DFT results

compound & symmetry & functional & lightness (L*) & a* (CIELAB colour) & colour coordinate b* & C* (CIELAB color) \\
\hline
monoclinic Rh$_3$Sb$_2$As$_2$ & P2$_1$/c, No. 14 & r2SCAN & 76 & 2 & 2 & 3 \\
KCrBrCl2 & P4/mmm & r2SCAN+U+rVV10 & 15 & 0.00 & -18 & 18 \\
monoclinic La$_8$RuZn$_2$ & C2/m, No. 12 & r2SCAN & 84 & 0.00 & 3 & 3 \\
trigonal CaTiPt$_2$Ga$_2$ & P-3m1, No. 164 & r2SCAN & 78 & -4 & 0.00 & 4 \\
orthorhombic Sc$_2$Ir$_3$Si$_4$ & Cmce, No. 64 & r2SCAN & 74 & -1 & 7 & 7 \\
orthorhombic CuS$_2$F & C222$_1$, No. 20 & r2SCAN+rVV10 & 77 & -3 & 2 & 4 \\
orthorhombic Hf$_4$RhN$_2$ & Cmcm, No. 63 & r2SCAN & 75 & 3 & 9 & 10 \\
cubic CaPt$_4$Sn & F-43m, No. 216 & r2SCAN & 83 & -4 & 4 & 5 \\
rhombohedral La$_3$Y$_2$Se$_6$ & R-3m, No. 166 & r2SCAN+rVV10 & 49 & -5 & -3 & 6 \\
orthorhombic Mg$_4$RhSn$_2$ & Cmmm, No. 65 & r2SCAN & 77 & 2 & 1 & 2 \\
CaNi12B6 & R-3m & r2SCAN & 79 & 1 & 6 & 6 \\
monoclinic Ti$_4$Mo$_5$ & C2/m, No. 12 & r2SCAN & 81 & 1 & 1 & 2 \\
SrPd4Sn12 & Im-3 & r2SCAN & 85 & -3 & 1 & 3 \\
tetragonal SrNiRhP$_2$ & I-4m2, No. 119 & r2SCAN & 67 & 8 & 5 & 9 \\
monoclinic Mg$_8$PtGa$_2$ & C2/m, No. 12 & r2SCAN & 88 & -1 & -1 & 1 \\
cubic MgNiRhGa & F-43m, No. 216 & r2SCAN & 77 & 1 & 5 & 5 \\
orthorhombic Zr$_3$Ir$_2$CuZnAl$_2$ & Amm2, No. 38 & r2SCAN & 80 & -2 & 2 & 3 \\
Rh4Cu2B3 & Amm2 & r2SCAN & 77 & 1 & 4 & 4 \\
trigonal Sc$_2$MgRh$_3$ & P-3m1, No. 164 & r2SCAN & 77 & 2 & 15 & 15 \\
orthorhombic Y$_2$ZrIr$_2$ & Immm, No. 71 & r2SCAN & 78 & -1 & 2 & 3 \\
SrNiPdP2 & I-4m2 & r2SCAN & 70 & 6 & -6 & 8 \\
orthorhombic Y$_2$ScNi & Pnma, No. 62 & r2SCAN & 77 & 0.00 & -2 & 2 \\
Sc4Au3Zn & R-3m & r2SCAN & 68 & 5 & 5 & 7 \\
hexagonal Y$_{10}$Si$_3$Sb$_3$ & P-62m, No. 189 & r2SCAN & 70 & 5 & -1 & 5 \\